crystal & symmetry & method & result \\
\hline
LaSn2Ge & P4/mmm & r2SCAN & shortest La–Ge distance 3.24 angstrom; distance between nearest tin atoms 3.24 angstrom \\
YBiO$_2$Br$_2$ & P4mm & r2SCAN+rVV10 & shortest Y–O distance 2.25 angstrom; shortest Bi–O distance 2.30 angstrom; shortest Y–Br distance 3.15 angstrom; shortest Bi–Br distance 3.19 angstrom \\
MgFe4Pt5 & P4/mmm & r2SCAN & shortest Fe–Pt distance 2.66 angstrom; shortest Mg–Pt distance 2.76 angstrom \\
Rb$_3$LaSc$_2$Te$_6$ & C2/m & r2SCAN+rVV10 & shortest Sc–Te distance 2.98 angstrom; shortest La–Te distance 3.19 angstrom; shortest Rb–Te distance 3.51 angstrom \\
Mg$_2$AgGa$_2$Al$_2$ & C2/m & r2SCAN & shortest Ag–Al distance 2.57 angstrom; shortest Ga–Al distance 2.57 angstrom; shortest Mg–Ag distance 2.89 angstrom \\
Ca$_6$ZnAl & I4/mmm & r2SCAN & shortest Ca–Al distance 3.21 angstrom; shortest Ca–Zn distance 3.21 angstrom; distance between nearest calcium atoms 3.56 angstrom \\
EuMg$_2$H$_6$ & P4/mmm & r2SCAN & shortest Mg–H distance 1.80 angstrom; shortest Eu–H distance 2.49 angstrom \\
Y$_3$ScSn$_2$ & Ibam & r2SCAN & shortest Sc–Sn distance 3.15 angstrom; distance between nearest yttrium atoms 3.17 angstrom; shortest Y–Sn distance 3.18 angstrom \\
Ca$_3$In & P6$_3$/mmc & r2SCAN & shortest Ca–In distance 3.45 angstrom \\
Sr3Pt4In2 & C2/m & r2SCAN & shortest Pt–In distance 2.68 angstrom; distance between nearest platinum atoms 2.74 angstrom; shortest Sr–Pt distance 3.12 angstrom \\
La3BeInS7 & P63 & r2SCAN & shortest Be–S distance 2.14 angstrom; shortest In–S distance 2.59 angstrom; shortest La–S distance 2.79 angstrom \\
full-Heusler Ru$_2$MnSi & - & r2SCAN & shortest Ru–Mn distance 2.55 angstrom; shortest Ru–Si distance 2.55 angstrom \\
ZrMnNiAl$_5$ & I4mm & r2SCAN & shortest Ni–Al distance 2.46 angstrom; shortest Mn–Al distance 2.50 angstrom; shortest Zr–Al distance 2.84 angstrom \\
Cs$_2$Rb$_2$IrO$_4$ & C2/m & r2SCAN & shortest Ir–O distance 1.92 angstrom; shortest Rb–O distance 2.90 angstrom; shortest Cs–O distance 2.93 angstrom \\
Gd$_3$UO$_7$ & P$\bar{1}$ & r2SCAN+U & shortest U–O distance 2.04 angstrom; shortest Gd–O distance 2.24 angstrom \\
LaPdAg & Pnma & r2SCAN & shortest Pd–Ag distance 2.86 angstrom; shortest La–Pd distance 3.05 angstrom \\